First-principles data

trigonal Mn2NiPt9 (space group P-3m1, trigonal), +2.4% (0001) biaxial strain, out-of-plane dimension fixed by r²SCAN => lowest zone-center optical phonon frequency (negative if imaginary) -41.26 cm⁻¹